- BaCN2 (space group #62): r2SCAN+rVV10 crystal density 3.83 g/cc, energy relative to competing phases 25 meV/atom, cohesion energy 5.85 eV atom⁻¹ [measured: BaCN2 (orthorhombic, Pn21a or Pnma): density = 3.11 g/cm³ (single crystal, X-ray density, X-ray diffraction)]
- Cs2LiBiO4 (space group #82): DFT (r2SCAN) crystal density 5.56 g/cc, energy relative to competing phases 47 meV/atom, cohesion energy 3.51 eV atom⁻¹
- Cs2TiBr6 (space group Fm-3m): r2SCAN+rVV10 crystal density 4.40 g/cc, energy relative to competing phases -82 meV/atom, cohesion energy 3.47 eV atom⁻¹
- RaAu (space group #194): DFT (r2SCAN) crystal density 8.77 g/cc, cohesion energy 3.12 eV atom⁻¹, N(EF) 0.533 per eV per atom
- NiBi2 (space group C2/m): DFT (r2SCAN) crystal density 10.94 g/cc, energy relative to competing phases 21 meV/atom, cohesion energy 3.05 eV atom⁻¹, N(EF) 0.46 per eV per atom
- TaO2(ClO2) (space group #1): r2SCAN+rVV10 crystal density 5.32 g/cc, cohesion energy 5.15 eV atom⁻¹
- BiAlO4 (space group #109): DFT (r2SCAN) crystal density 7.39 g/cc, energy relative to competing phases 97 meV/atom, cohesion energy 4.72 eV atom⁻¹
- LuHg2 (space group P6/mmm): DFT (r2SCAN) crystal density 14.00 g/cc, energy relative to competing phases 15 meV/atom, cohesion energy 2.12 eV atom⁻¹, N(EF) 0.50 per eV per atom
- La3Ni2Ge3 (space group R-3m): DFT (r2SCAN) crystal density 6.65 g/cc, cohesion energy 4.82 eV atom⁻¹, N(EF) 1.048 per eV per atom
- RbO2H (space group #36): r2SCAN+rVV10 crystal density 3.25 g/cc, energy relative to competing phases 197 meV/atom, cohesion energy 3.18 eV atom⁻¹
- RhIrAl2 (space group #123): DFT (r2SCAN) crystal density 10.90 g/cc, energy relative to competing phases -4 meV/atom, cohesion energy 6.04 eV atom⁻¹, N(EF) 0.26 per eV per atom
- CdZr(BO3)2 (space group #148): DFT (r2SCAN) crystal density 4.86 g/cc, energy relative to competing phases -4 meV/atom, cohesion energy 6.33 eV atom⁻¹
- LiBF4 (space group Cmcm): DFT (r2SCAN) crystal density 2.59 g/cc, energy relative to competing phases -80 meV/atom, cohesion energy 5.06 eV atom⁻¹ [measured: LiBF4 (orthorhombic): density = 1.967 g/cm³]
- Pb2I3Br (space group #11): r2SCAN+rVV10 crystal density 6.72 g/cc, energy relative to competing phases 29 meV/atom, cohesion energy 2.79 eV atom⁻¹
- GaAlO3 (space group R-3): DFT (r2SCAN) crystal density 5.30 g/cc, energy relative to competing phases 13 meV/atom, cohesion energy 5.68 eV atom⁻¹
- KAuCd4As2 (space group #166): DFT (PBE) crystal density 6.36 g/cc, energy relative to competing phases -9 meV/atom, cohesion energy 1.88 eV atom⁻¹, N(EF) 0.12 per eV per atom
- ullmannite NiSbS: DFT (r2SCAN) crystal density 6.76 g/cc, energy relative to competing phases -12 meV/atom, cohesion energy 3.73 eV atom⁻¹, N(EF) 0.40 per eV per atom [measured: density = 6.65 g/cm³ (ullmannite, specific gravity of mineral)]
- LaScF6 (space group #166): DFT (r2SCAN) crystal density 4.77 g/cc, cohesion energy 5.91 eV atom⁻¹
- KMgSb (space group #216): DFT (r2SCAN) crystal density 3.05 g/cc, energy relative to competing phases 320 meV/atom, cohesion energy 2.13 eV atom⁻¹
- HfTiB2 (space group #11): DFT (r2SCAN) crystal density 8.72 g/cc, energy relative to competing phases 55 meV/atom, cohesion energy 6.65 eV atom⁻¹, N(EF) 0.45 per eV per atom
- SrCaInN (space group #63): r2SCAN+rVV10 crystal density 4.44 g/cc, energy relative to competing phases 9 meV/atom, cohesion energy 3.70 eV atom⁻¹, N(EF) 0.29 per eV per atom
- KOsO3N (space group #9): DFT (r2SCAN) crystal density 4.65 g/cc, cohesion energy 4.77 eV atom⁻¹
- NiAs-type PtBi: vdW-DF-cx crystal density 14.73 g/cc, energy relative to competing phases -57 meV/atom, N(EF) 0.47 per eV per atom
- CaCu2Si (space group P63/mmc): DFT (PBEsol) crystal density 4.66 g/cc, N(EF) 0.34 per eV per atom